reaction N2H4* → 2 NH2* on Ru(0001) precovered with 2.9 tmm per nm², 1.02 nm² cell, tmm: trimethylenemethane
functional: harmonic transition-state theory on r2SCAN+rVV10//rev-vdW-DF2
remark: the same calculation in rev-vdW-DF2 missed its lab check on clean surfaces' barriers; any barrier to entering the layer is left out
log10 of the reaction probability per collision from the gas (300 °C, if the layer doesn't block it): -0.9

reaction Ir(EtCp)(cod)* → Ir(cyclo[C(CHCH3)CHCHCHCH])(cod)* + H* on Ir(111) precovered with 5.6 CO per nm², 1.61 nm² cell, cod: 1,5-cyclooctadiene
functional: harmonic transition-state theory on RPBE//rev-vdW-DF2
remark: the barrier may be too high, as the path starts above the reactants' lowest state; any barrier to entering the layer is left out; only an estimate, as no saddle converged; may be too fast, as any rise to the separated fragments isn't counted
log10 of the reaction probability per collision from the gas (300 °C, if the layer doesn't block it): -22.2